Computed values

HSE06 hybrid DFT predicts that the scheelite-type BiLiF4 (001) surface (film thickness 8.4 Å) has a nearest-neighbor distance averaged over all atoms of 1.969 angstrom, a film thickness t from the outermost nuclear positions of 7.265 angstrom and a minimum interatomic distance of 1.851 angstrom.